DFT results

compound	symmetry	case	functional	remark	result
Mg4ZrAg5	P4/mmm	(110) slab, 6.8 Å thick	mBEEF	doubtful	density of states within about 0.2 eV of the Fermi level 0.480 states/eV per atom
Ni2AuAgSn4	C2/m	-	DFT-PBEsol	without LO-TO splitting	highest zone-center phonon 222 cm⁻¹
PtPd2Ni5	Pmm2	neutral Pd_Ni defect (site 5 of 5), 32-atom supercell, elemental reference states	SevenNet-0 (machine-learned potential)	-	formation energy 0.04 eV
NiIn2	Fddd	-	PET-OMat-S (machine-learned potential)	-	shear modulus (Hill average) 27.51 GPa; Young's modulus (Hill average) 73.89 GPa; Poisson's ratio (Hill average) 0.343; longitudinal speed of sound in a polycrystal 3.684 km/s; transverse speed of sound in a polycrystal 1.801 km/s; elastic Debye temperature 226.4 K
TiSn2PtSe8	P2/m	neutral Se-on-Sn antisite (site 2 of 2), 24-atom cell, from the pure elements	rVV10	-	formation energy 1.31 eV
Fe2B (diiron boride)	I4/mcm	Ni_Fe defect, on 1 of 16 sublattice sites	PBEsol+DMFT	-	largest lasting moment of a d shell in the paramagnet 1.111 μB; largest instantaneous moment of a d shell 2.011 μB
V2W4CN5	P3m1	S_N defect (site 5 of 5), doped with 20% sulfur	MS-B86bl	-	density of states within about 0.4 eV of the Fermi level 0.353 states/eV per atom
Ta4W5	I4/mmm	(101) slab, 12.1 Å thick	r2SCAN+SOC	-	density of states within about 0.2 eV of the Fermi level 0.758 states/eV per atom
Au3Cu2Ge	P4/mmm	(110) surface, 4.4 Å film	HSE12+SOC	-	work function 4.70 eV
Zr2TiNb3N6	P3m1	neutral Ti_Nb defect (site 2 of 3), periodic cell with 48 atoms	optB86b-vdW	-	density of states within about 0.4 eV of the Fermi level 0.384 states/eV per atom
La3GeS2	P-3m1	(11-20) slab, 10.6 Å thick	SOGGA	doubtful: it includes the strain energy of another functional's geometry	surface energy 1.12 J/m²
CuAu2Te4	C2/m	-	BEEF-vdW	-	density of states within about 0.2 eV of the Fermi level 0.467 states/eV per atom
NaLiY2F8	Cmcm	neutral F vacancy (next to 2 Y), 24-atom cell, from the pure elements	DFT (LDA)	doubtful: it includes the strain energy of another functional's geometry	formation energy 7.39 eV
AsSeCl	-	ultrathin sheet	DFT (r2SCAN)	doubtful	electron affinity 4.05 eV
TaNbRu5Co	P4/mmm	neutral Vac_Ru defect (next to 4 Nb and 8 Ru), 32-atom supercell, elemental reference states	DFT-PBEsol	-	formation energy 2.49 eV
K2SnHfSe4	P2/m	Sb_Sn defect, on 1 of 4 sublattice sites	PET-MAD-S 1.6 (machine-learned potential)	-	substitution energy 0.90 eV
V2Se3	Cm	(010) slab, 20.6 Å thick	BEEF-vdW	-	magnetic moment 0.11 μB per atom
In6AlAs5Sb2	P1	neutral In_Sb defect (next to 1 Al and 3 In), 28-atom supercell, elemental reference states	DFT (r2SCAN)	-	formation energy 1.76 eV
In2Se (indium(I) selenide)	P-3m1	(0001) slab, 11.1 Å thick	DFT-PBEsol	-	calculated band gap 0.00 eV
ordered Ga0.75Al0.25P0.25Sb0.75	Pmm2	neutral Sb_Al defect, 32-atom supercell, elemental reference states	DFT (r2SCAN)	-	formation energy 1.84 eV
SnGe2Te3	P3m1	neutral Vac_Ge defect (site 2 of 2), periodic cell with 24 atoms	optB88-vdW	-	calculated widest gap near the Fermi level 0.549 eV; calculated gap between filled and empty levels 0.000 eV
ScV2B6	P6/mmm	(10-10) slab, 9.1 Å thick	MVS	-	work function 5.59 eV
TiCuAl5	R3m	Zr_Ti defect, on 1 of 4 sublattice sites	hybrid DFT (HSE06)	-	density of states within about 0.4 eV of the Fermi level 0.454 states/eV per atom
MgVI4	R-3m	Sc substituting for Mg, 1 in 4	mBEEF	-	net spin moment of the cell 13 μB; largest spin moment on one atom 2.721 μB
PtNi2	-	(001) slab, about 11 Å thick, with copper in place of the outermost nickel	hybrid DFT (HSE06)	doubtful: the cells may be in different spin or electronic states, so their differences needn't come from the stated change	work function 4.83 eV
La5IrGa2	Pbam	(100) slab, 7.9 Å thick	DFT (r2SCAN)	-	mean distance to the nearest neighbour 2.951 Å; distance between the film's outermost nuclei 6.757 Å; shortest distance between two atoms 2.712 Å
Bi3O4Cl	P4/mmm	-	hybrid DFT (HSE06)	-	lattice constant a 3.912 Å; lattice constant c 9.130 Å; density 8.633 g/cm³; mean distance to the nearest neighbour 2.409 Å; mean distance from Cl to its 20 nearest neighbours 3.606 Å
Pb6Sn2Se2AsTe5	Cm	dopants on nearby sites	MACE-MPA-0 (machine-learned potential)	doubtful: the cell, or its vacuum, may be too small for this result	interaction energy of the pair (negative for attraction) -0.079 eV
Mo3Ru2Ni	P-6m2	(11-20) slab, 8.2 Å thick	hybrid DFT (HSE06)	doubtful: it includes the strain energy of another functional's geometry	surface energy 2.73 J/m²
Sc2AsSe	-	(11-20) slab, film thickness ~10 Å, {110}-oriented with respect to the parent cubic axes, Sm in place of the outermost Sc	DFT-PBEsol	-	magnetic moment 1.18 μB per atom
Pb2CdI6	P-31m	ultrathin sheet, 1L	PET-OMAD-S+D3(BJ) (machine-learned potential)	-	formation energy -0.79 eV per atom
Rb2VCl3F	Immm	(100) slab, 8.4 Å thick	DFT-PBEsol	not the ground state	magnetic moment 0.43 μB per atom